Simulation summary

compound	space group	case	method	remark	result
MnIr2Ni6	#2	(001) facet, 10.8 Å thick film	r²SCAN	not the ground state	electronic density of states near the Fermi level (within about 0.2 eV) 0.869 states/eV per atom; electron spin polarization in an energy window around EF -38.31 %; highest spin magnetic moment among all atomic sites 3.503 μ_B
Mn2Ga5	-	thin film exposing the (100) face, thickness ≈ 9 Å, Sn substituted for the outermost Ga	GGA-PBEsol	-	WF 4.2 eV
Hf2PtGa2	#12	(001) facet, 8.6 Å thick film	r²SCAN	-	WF 4.0 eV
Ca5Cu2In	Fmmm	Ga substituting for In, 1 in 4	r²SCAN	-	electronic density of states near the Fermi level (within about 0.4 eV) 0.615 states/eV per atom